Pb2SeBr2 in R-3m, no. 166 (-3.6% [1-100] uniaxial strain) was studied in rev-vdW-DF2, where its average electron effective mass equals 0.26 mₑ.

PbK2Cl4 in C2/m, no. 12 (using the Rb2PbCl4 cell parameters) was studied in N12 (remark: doubtful: it relaxed to a cell whose proportions differ from the given one's by over 8%), where its theoretical E_g equals 3.4 eV.